Calculated properties

According to r2SCAN, orthorhombic Cd<sub>2</sub>Mg (Pnma, orthorhombic) (no spin) has a volume of 21 Å³ per atom. According to r2SCAN, KIn2 (Imma) has a volume of 32 Å³ per atom. At the r²SCAN+rVV10 level, Li3SbS4 (Pmn21) shows a volume of 22 Å³ per atom. According to r²SCAN+rVV10, hexagonal Au<sub>3</sub>La (P6<sub>3</sub>/mmc, hexagonal) has a volume of 22 Å³ per atom.